Calculated properties

* MgO, H_i-F_O complex, charge +1, spin 1/2, about C3v symmetry, nucleus: Mg with 1 H at 1.90 Å and 5 O at 1.99 to 2.16 Å, 1.9 Å from the atom with the most spin, mean of 3 alike: PBEsol on HSE06 geometries (remark: this charge is never the stable one; the isotropic part lacks core polarization) isotropic hyperfine constant a(²⁵Mg) -2.13 MHz, anisotropic ²⁵Mg hyperfine coupling constant b (A∥ = a + 2b) -0.85 MHz